PbC2O4·2H2O (Pnma) by r2SCAN+rVV10 → average Pb Bader charge 1.53 e, average H Bader charge 0.61 e, average C Bader charge 1.76 e, average O Bader charge -1.25 e
orthorhombic AgBaF4 (Cmcm, orthorhombic) by DFT-r2SCAN → ε1 at 633 nm -1.3, imaginary dielectric function ε2(633 nm) 0.42
orthorhombic Co5IrSc6 (Cmmm, orthorhombic) by DFT-r2SCAN → magnitude of the spin contribution to the cobalt magnetic moment in the presence of SOC 1.22 μB
Hf3Ni12Sn (P4/mmm) by DFT-r2SCAN → average Hf Bader charge 1.60 e, average Ni Bader charge -0.45 e, average Sn Bader charge 0.55 e
monoclinic Ag2CuPd6 (C2/m, monoclinic) by DFT-r2SCAN → ΔHf -0.04 eV per atom
monoclinic C7H5MgNO5 (P2_1/c, monoclinic) by r2SCAN+rVV10 → O 2p orbital occupancy per atom 4.9, mean energy of the filled oxygen 2p states measured from the valence band edge -2.89 eV
rhombohedral Au2Li2Sb2Sr (R-3m, rhombohedral) by DFT-r2SCAN → ΔHf -0.78 eV per atom
rhombohedral NiTeY2 (R3m, rhombohedral) by r2SCAN+rVV10 → closest Y–Ni contact distance 2.74 angstrom, closest Y–Te contact distance 3.15 angstrom
monoclinic Ca2ScTe4Y (P2/m, monoclinic) by r2SCAN+rVV10 → elastic constant C44 46.5 GPa, elastic constant C55 46.5 GPa, elastic constant C66 34.0 GPa, elastic constant C15 -18.5 GPa, elastic constant C25 18.4 GPa, elastic constant C35 -0.1 GPa
tetragonal Ca2LaNSn (P4/mmm, tetragonal) by DFT-r2SCAN → bulk modulus 66 GPa
monoclinic Au2BaO16S4 (C2/m, monoclinic) by DFT-HSE06 → calculated smallest direct gap 3.59 eV, calculated band gap with SOC 3.65 eV, calculated direct band gap with SOC 3.67 eV
monoclinic AgCoLa4 (C2/c, monoclinic) by DFT-r2SCAN → closest La–Co contact distance 2.64 angstrom, closest La–Ag contact distance 3.20 angstrom
tetragonal AgHf3Pd12 (P4/mmm, tetragonal) by DFT-r2SCAN → average interband contribution to Im(ε) in the 800–2500 nm range 18
tetragonal NTa2Zr (P4/nmm, tetragonal) by DFT-r2SCAN → interband contribution to ε2 at 0.5 eV 56, interband contribution to ε2 at 0.75 eV 49, interband contribution to ε2 at 1 eV 38, interband contribution to ε2 at 1.25 eV 37, interband contribution to ε2 at 1.5 eV 37, interband contribution to ε2 at 2 eV 14
MgGa6 (P4/mmm) by DFT-r2SCAN → ε1 at 633 nm -46, imaginary dielectric function ε2(633 nm) 37
Y2Pt3CuGa4 (P-4m2) by DFT-r2SCAN → bulk modulus 131 GPa